{"formula": "ZnB2CrO6", "sg": "R-3", "xc": "r2SCAN+rVV10", "maximum site-projected spin moment [Bohr magnetons]": 1.895}
{"formula": "WMoS2Se2", "sg": "Pmn21", "case": "Nb atom occupying a W lattice site, sublattice concentration 1/4", "xc": "HSE06", "remark": "doubtful: it includes the strain energy of another functional's geometry", "substitution energy [eV]": -0.80}